Calculations on Eu2Pd2Ag (space group C2/c) with PBEsol yield a bulk elastic modulus of 71 GPa.